formula, symmetry, functional, result
hexagonal Ba₂AgAuP₂, No. 187, DFT-PBEsol, density of states within about 0.2 eV of the Fermi energy 0.088 states/eV per atom; G_Hill 36.29 GPa; Young's modulus (Voigt–Reuss–Hill average) 91.34 GPa; C11 129.3 GPa; C12 41.10 GPa; C13 39.15 GPa
monoclinic Ti₂Ta₄N₃, No. 8, PBEsol+SOC, density of states within about 0.2 eV of the Fermi energy 0.331 states/eV per atom